Simulation summary

LiScSb (P4/nmm) was studied in r2SCAN, where its relative energy of the half-Heusler phase equals 163 meV per atom.
Within r2SCAN+rVV10, NaBeAs (P6₃/mmc, No. 194) is found to have a relative energy of the half-Heusler phase of 316 meV per atom.